First-principles data

Q: What does transition-state theory on r2SCAN+rVV10 give for the reaction [C8H17S]* + Ru(tmm)(CO)3 → [C8H17S]Ru(tmm)(CO)2* + CO (Ru(tmm)(CO)3 = tricarbonyl(trimethylenemethane)ruthenium) at a full inhibitor layer of 1-octanethiol (bound by OctSH → C8H17S* + ½ H2; 6.1 per nm²) on Cu(111) (clean surface) (at a gas pressure of 10 Pa, in a 1.48 nm² simulation cell) (remark: not checked against measurements; from a constrained structure, not a true saddle; with estimated vibrations)?
A: The log10 of the prefactor of the reaction from the adsorbed state in s⁻¹ (250 °C) is 12.6 and the log10 of the rate constant of the reaction from the adsorbed state in s⁻¹ (250 °C) is -77.3.

Task: estimate the transition-state theory on optB88-vdW//r2SCAN+rVV10 result for the reaction MoO2Cl2 → MoOCl2* + O* at a full inhibitor layer of CF3C2H4SH (bound by CF3C2H4SH → C3H4SF3* + ½ H2; 5.9 per nm²) on Mo(110) (clean surface) (at a gas pressure of 10 Pa, in a 1.54 nm² simulation cell) (remark: not checked against measurements; from a constrained structure, not a true saddle; its electronic state is in doubt; the top may be a constrained point on the way into the layer; with estimated vibrations).
Answer: log10 of the rate constant of the reaction from the adsorbed state in s⁻¹ (400 °C) -19.1

Task: estimate the transition-state theory on r2SCAN+rVV10 result for the reaction Ru(acac)3 → Ru(acac)2* + acac* (Ru(acac)3 = tris(acetylacetonato)ruthenium) at a full inhibitor layer of bis(dimethylamino)dimethylsilane (bound by SiMe2(NMe2)2 → SiC6H17N2* + ½ H2; 1.9 per nm²) on bare Ru(0001) (1.57 nm² cell, gas at 10 Pa) (remark: not checked against measurements; a structure isn't fully relaxed; a surface atom is drawn up, over an unknown barrier; from a constrained structure, not a true saddle; with estimated vibrations).
Answer: log10 of the prefactor of the reaction from the adsorbed state in s⁻¹ (250 °C) 8.6 and log10 of the rate constant of the reaction from the adsorbed state in s⁻¹ (250 °C) -43.8

Task: estimate the transition-state theory on r2SCAN+rVV10 result for the reaction AlMe2(OiPr) → C5H12AlO* + H* (by C-H scission; AlMe2(OiPr) = isopropoxodimethylaluminium) on disordered RuO2 on Ru(0001) with an OH density of 3.8 nm⁻² (ruthenium native-oxide model) (at a gas pressure of 10 Pa, in a 1.57 nm² simulation cell) (remark: this method missed its lab check on sticking probabilities; a by-product's leaving isn't counted; a lower, reacted state exists; a structure isn't fully relaxed; one patch of a glass that a learned potential made; other bonds change too; the adsorbed molecule has a nearly broken bond; the product can fall back, so it assumes a further step that takes 1 s; the reference surface relaxed to a lower form; with estimated vibrations).
Answer: log10 of the net rate per site in s⁻¹, ignoring competing reactions (150 °C) -9.9, log10 of the net rate per site in s⁻¹, ignoring competing reactions (250 °C) -5.5, log10 of the net rate per site in s⁻¹, ignoring competing reactions (350 °C) -3.2 and log10 of the net rate per site in s⁻¹, ignoring competing reactions (450 °C) -2.6

Task: estimate the transition-state theory on rev-vdW-DF2//r2SCAN+rVV10 result for the reaction [C6H5N]H* + AlHMe2 → [C6H5N]AlHMe* + CH4 (AlHMe2 = hydridodimethylaluminium) at a full inhibitor layer of aniline (bound by aniline → C6H6N* + ½ H2; 4.5 per nm²) on TiN(100) (clean surface) (at a gas pressure of 10 Pa, in a 1.78 nm² simulation cell) (remark: not checked against measurements; from a constrained structure, not a true saddle; the top may be a constrained point on the way into the layer; with estimated vibrations).
Answer: log10 of the net rate per site in s⁻¹, ignoring competing reactions (150 °C) -10.7, log10 of the net rate per site in s⁻¹, ignoring competing reactions (250 °C) -9.1 and log10 of the net rate per site in s⁻¹, ignoring competing reactions (350 °C) -8.0

Q: What does transition-state theory on r2SCAN+rVV10 give for the reaction O-[C6H15Si]* + HfCl4 → O-HfCl3* + [C6H15Si]Cl at a full inhibitor layer of (tert-butyl)(dimethylamino)dimethylsilane (bound by SiMe2(tBu)(NMe2) + H* → SiC6H15* + C2H7N; 2.1 per nm²) on amorphous SiO2 surface bearing 4.1 OH groups per nm² (at a gas pressure of 10 Pa, in a 1.45 nm² simulation cell) (remark: not checked against measurements; one patch of a glass that a learned potential made; the slab has a lower form; with estimated vibrations)?
A: The log10 of the prefactor of the reaction from the adsorbed state in s⁻¹ (250 °C) is 13.1 and the log10 of the rate constant of the reaction from the adsorbed state in s⁻¹ (250 °C) is -10.4.

Q: What does HSE06-D3(BJ)//r2SCAN+rVV10 give for the reaction O-H* + Mo(PhEt)2 → O-Mo(PhEt)(PhEt·H)* (Mo(PhEt)2 = bis(ethylbenzene)molybdenum) on amorphous MoO3 with 4.1 OH per nm² (a model of molybdenum's native oxide) (1.46 nm² cell) (remark: not checked against measurements; one patch of a glass that a learned potential made; other bonds change too)?
A: The reaction energy (from the separated reactants to the adsorbed products) is -1.51 eV.

Task: estimate the transition-state theory on r2SCAN+rVV10 result for the reaction C4H7O2* + H2 → nPrCOOH + H* at a full inhibitor layer of butanoic acid (bound by nPrCOOH + OH* → C4H7O2* + H2O; 4.5 per nm²) on amorphous Al2O3 surface bearing 7.2 OH groups per nm² (at a gas pressure of 10 Pa, in a 1.11 nm² simulation cell) (remark: this method missed its lab check on layers' densities and losses; one patch of a glass that a learned potential made; the reference surface relaxed to a lower form; the slab has a lower form).
Answer: Arrhenius activation energy of desorption of the gaseous product (250 °C) 0.71 eV, log10 of the prefactor of desorption of the gaseous product in s⁻¹ (250 °C) 17.2 and log10 of the rate constant of desorption of the gaseous product in s⁻¹ (250 °C) 10.4

Q: What does rev-vdW-DF2//r2SCAN+rVV10 give for HfCl4 adsorbed on aminated (001) surface of monoclinic HfO2 with bridging NH2 and OH densities of 3.8 and 3.8 nm⁻², respectively (slab cell with a surface area of 1.06 nm²) (remark: not checked against measurements; the slab has a lower form)?
A: The molecular adsorption energy (negative if bound) is -1.95 eV.

Task: estimate the r2SCAN+rVV10 result for bis(acetylacetonato)dioxomolybdenum adsorbed on a full inhibitor layer of (dimethylamino)trimethylsilane (bound by SiMe3(NMe2) → SiC5H14N* + ½ H2; 2.0 per nm²) on W(110) (clean surface) (slab cell with a surface area of 1.48 nm²) (remark: not checked against measurements; the inhibitors move aside, over an unknown barrier).
Answer: molecular adsorption energy (negative if bound) -2.66 eV

Q: What does r2SCAN+rVV10 give for the reaction Ru(chd)(CO)2* + H2 → Ru(chd)(CO)(H2)* + CO on amorphous Ta2O5 with 4.7 OH per nm² on which Ru(chd)(CO)3 has adsorbed as Ru(chd)(CO)2* with release of CO (slab cell with a surface area of 1.27 nm²) (remark: one patch of a glass that a learned potential made; the precursor's own reaction is doubtful; the slab has a lower form)?
A: The Bader charge of the reacting Ru atom at the transition state is 0.76 e and the Bader charge of the reacting C atom at the transition state is 1.18 e.

Q: What does RPBE//r2SCAN+rVV10 give for HfCl4 adsorbed on bare cubic TaN(100), distorted (1.54 nm² cell) (remark: not checked against measurements; its electronic state is in doubt; the ideal slab's distortion is peculiar to this cell)?
A: The molecular adsorption energy (negative if bound) is -1.54 eV.

Task: estimate the transition-state theory on r2SCAN+rVV10 result for the reaction [C4H9S]* + Ru(EtCp)2 → EtCp* + [C4H9S]Ru(EtCp) (Ru(EtCp)2 = bis(ethylcyclopentadienyl)ruthenium) at a full inhibitor layer of butanethiol (bound by BuSH → C4H9S* + H*; 2.5 per nm²) on bare TiC(100) (1.21 nm² cell, gas at 10 Pa) (remark: not checked against measurements; from a constrained structure, not a true saddle; with estimated vibrations).
Answer: Arrhenius activation energy of the reaction from the adsorbed state (250 °C) 3.36 eV, log10 of the prefactor of the reaction from the adsorbed state in s⁻¹ (250 °C) 13.1, log10 of the rate constant of the reaction from the adsorbed state in s⁻¹ (250 °C) -19.3 and log10 of the reaction probability per collision (250 °C) -28.7

Task: estimate the rev-vdW-DF2//r2SCAN+rVV10 result for H2O adsorbed on a full inhibitor layer of acetylacetone (enol) (bound by Hacac → C5H7O2* + H*; 2.6 per nm²) on clean TiSi2(001) with the C54 structure (slab cell with a surface area of 1.57 nm²) (remark: r2SCAN+rVV10 missed its lab check on layers' densities and losses; includes a rearrangement of the surface; the slab has a lower form).
Answer: molecular adsorption energy (negative if bound) -0.44 eV

Q: What does rev-vdW-DF2//r2SCAN+rVV10 give for H2 adsorbed on AlN(0001), with NH2 on three in four of the top Al atoms and NH3 on the rest, carrying the product of Mo(C6H6)2 → Mo(C6H6)* + C6H6 (slab cell with a surface area of 1.00 nm²) (remark: not checked against measurements; the polar slab has an unscreened field; the precursor's own reaction is doubtful)?
A: The molecular adsorption energy (negative if bound) is -0.05 eV.

Q: What does optB88-vdW//r2SCAN+rVV10 give for the reaction Hf(MeCp)2Me2 → Hf(MeCp)Me2* + MeCp* (Hf(MeCp)2Me2 = dimethylbis(methylcyclopentadienyl)hafnium) on Co(0001) (clean surface) (slab cell with a surface area of 1.47 nm²) (remark: r2SCAN+rVV10 missed its lab check on barriers; from a constrained structure, not a true saddle)?
A: The activation barrier (from the adsorbed state) is 1.05 eV and the transition-state energy (relative to the separated reactants) is 0.02 eV.